When C<sub>14</sub>H<sub>19</sub>NO (space group Pc) is calculated with r2SCAN+rVV10, the abs(C<sub>Q</sub>) for N is 4.44 MHz and the highest nuclear quadrupole resonance frequency of nitrogen is 3.66 MHz.
When LaLuS<sub>3</sub> (space group Cmcm) is calculated with r2SCAN, the abs(C<sub>Q</sub>) for Lu is 723 MHz and the highest nuclear quadrupole resonance frequency of lutetium is 151 MHz.
When Zr<sub>2</sub>MnGa<sub>8</sub> (space group P4/mmm) is calculated with r2SCAN, the abs(C<sub>Q</sub>) for Mn is 16.3 MHz and the highest nuclear quadrupole resonance frequency of manganese is 4.89 MHz.
When Zr<sub>4</sub>IrAl (space group I422) is calculated with r2SCAN, the abs(C<sub>Q</sub>) for Al is 3.28 MHz and the highest nuclear quadrupole resonance frequency of aluminum is 0.984 MHz.
We ran r2SCAN+U on Zn<sub>2</sub>CrWO<sub>6</sub> (space group P2<sub>1</sub>/c) and found that its abs(C<sub>Q</sub>) for Cr is 9.90 MHz, its highest nuclear quadrupole resonance frequency of chromium is 5.31 MHz, its principal EFG component V<sub>zz</sub> at the W site is 21.6 ×10²¹ V/m² and its asymmetry parameter η of the W EFG tensor is 0.94.
We ran r2SCAN on CaMgAuAl (space group Cmc2<sub>1</sub>) and found that its abs(C<sub>Q</sub>) for Mg is 4.84 MHz, its highest nuclear quadrupole resonance frequency of magnesium is 1.42 MHz, its principal EFG component V<sub>zz</sub> at the Al site is 1.17 ×10²¹ V/m², its asymmetry parameter η of the Al EFG tensor is 0.71, its abs(C<sub>Q</sub>) for Al is 4.15 MHz and its highest nuclear quadrupole resonance frequency of aluminum is 1.15 MHz.
When LaCoSiN (space group P4/nmm) is calculated with r2SCAN, the abs(C<sub>Q</sub>) for Co is 19.9 MHz, the highest nuclear quadrupole resonance frequency of cobalt is 4.26 MHz, the principal EFG component V<sub>zz</sub> at the Si site is -0.70 ×10²¹ V/m², the asymmetry parameter η of the Si EFG tensor is 0.00, the principal EFG component V<sub>zz</sub> at the N site is -0.20 ×10²¹ V/m² and the asymmetry parameter η of the N EFG tensor is 0.00.
We ran r2SCAN+rVV10 on Rb<sub>2</sub>LaBiTe<sub>4</sub> (space group P2/m) and found that its abs(C<sub>Q</sub>) for Bi is 64.5 MHz and its highest nuclear quadrupole resonance frequency of bismuth is 10.3 MHz.
When RbNaIn<sub>4</sub> (space group P6/mmm) is calculated with r2SCAN, the abs(C<sub>Q</sub>) for Na is 0.706 MHz, the highest nuclear quadrupole resonance frequency of sodium is 0.353 MHz, the principal EFG component V<sub>zz</sub> at the In site is 13.9 ×10²¹ V/m², the asymmetry parameter η of the In EFG tensor is 0.00, the abs(C<sub>Q</sub>) for In is 259 MHz and the highest nuclear quadrupole resonance frequency of indium is 43.2 MHz.
When InGaAl2Br8 (space group P-3m1) is calculated with r2SCAN+rVV10, the abs(C<sub>Q</sub>) for Ga is 3.39 MHz, the highest nuclear quadrupole resonance frequency of gallium is 1.70 MHz, the principal EFG component V<sub>zz</sub> at the Al site is -1.08 ×10²¹ V/m², the asymmetry parameter η of the Al EFG tensor is 0.00, the abs(C<sub>Q</sub>) for Al is 3.84 MHz and the highest nuclear quadrupole resonance frequency of aluminum is 1.15 MHz.
We ran r2SCAN on TaRuP (space group Pnma) and found that its abs(C<sub>Q</sub>) for Ru is 16.7 MHz, its highest nuclear quadrupole resonance frequency of ruthenium is 4.67 MHz, its principal EFG component V<sub>zz</sub> at the P site is 1.03 ×10²¹ V/m² and its asymmetry parameter η of the P EFG tensor is 0.37.
When Cs<sub>2</sub>ZrF<sub>6</sub> (space group P-3m1) is calculated with r2SCAN, the abs(C<sub>Q</sub>) for Zr is 18.1 MHz, the highest nuclear quadrupole resonance frequency of zirconium is 5.42 MHz, the principal EFG component V<sub>zz</sub> at the F site is 2.06 ×10²¹ V/m² and the asymmetry parameter η of the F EFG tensor is 0.30.
When CsMgPuF<sub>6</sub> (space group Imma) is calculated with r2SCAN+U, the abs(C<sub>Q</sub>) for Mg is 6.98 MHz and the highest nuclear quadrupole resonance frequency of magnesium is 2.03 MHz.
We ran r2SCAN on Ca<sub>2</sub>Pt<sub>5</sub>Be<sub>4</sub> (space group Fmmm) and found that its abs(C<sub>Q</sub>) for Be is 0.607 MHz and its highest nuclear quadrupole resonance frequency of beryllium is 0.330 MHz.
We ran r2SCAN on CsCrUO<sub>6</sub>(OH)·H<sub>2</sub>O (space group P2<sub>1</sub>/c) and found that its abs(C<sub>Q</sub>) for Cr is 5.22 MHz, its highest nuclear quadrupole resonance frequency of chromium is 2.97 MHz, its principal EFG component V<sub>zz</sub> at the U site is 98.2 ×10²¹ V/m² and its asymmetry parameter η of the U EFG tensor is 0.09.
We ran r2SCAN on Zr<sub>2</sub>RuGa<sub>3</sub> (space group P6<sub>3</sub>/mmc) and found that its abs(C<sub>Q</sub>) for Ru is 53.6 MHz, its highest nuclear quadrupole resonance frequency of ruthenium is 16.1 MHz, its principal EFG component V<sub>zz</sub> at the Ga site is -7.85 ×10²¹ V/m², its asymmetry parameter η of the Ga EFG tensor is 0.26, its abs(C<sub>Q</sub>) for Ga is 32.5 MHz and its highest nuclear quadrupole resonance frequency of gallium is 16.4 MHz.